Computed values

Hf4N4At3Br in Fmm2 was studied in optB88-vdW (remark: doubtful: it includes the strain energy of another functional's geometry), where its energy of mixing from HfNAt and HfNBr in the Pmmn structure equals -0.404 meV/atom.
Within optB88-vdW, Hf2N2AtBr in C2/c (remark: doubtful: it includes the strain energy of another functional's geometry) is found to have an energy of mixing from HfNAt and HfNBr in the Pmmn structure of -6.750 meV/atom.